DFT results

| formula | symmetry | case | functional | workfunction [eV] |
|---|---|---|---|---|
| ScZr5N6 | C2/m | (10-1) surface plane, top layer ScZr5N6, then ScZr5N6 | DFT (r2SCAN) | 2.0 |